At the PBEsol+SOC level, Al5W in R32, rhombohedral ([1-100] axis strained uniaxially by +3.6%) shows a density of states within about 0.2 eV of the Fermi level of 0.255 states/eV per atom.
According to evGW0@r2SCAN, Ba2PtSe in R-3m has a calculated smallest direct gap of 2.489 eV.
At the AM05 level, Al3CuPdNiZr3 in P-6, hexagonal (remark: doubtful: it includes the strain energy of another functional's geometry) shows a formation energy of -0.6 eV/atom.
According to PBEsol, Sc3CoAl3Ge2 in P-62m (+1% biaxial strain in the (10-10) plane) (remark: without LO-TO splitting) has a highest zone-center phonon of 385 cm-1.
According to SCAN+rVV10, InLiSb in P-3m1, trigonal has a formation energy of -0.4 eV/atom.
According to PBEsol, Bi2SnPbK2 in P3m1, trigonal has a volume of 38 Å³/atom.
According to MACE-MPA-0 (machine-learned potential), TbCo2B2 in I4/mmm (remark: not the ground state) has a formation energy of -0.6 eV/atom.
At the PBEsol level, In2Al3P4Sb in P1, triclinic shows a volume of 24 Å³/atom.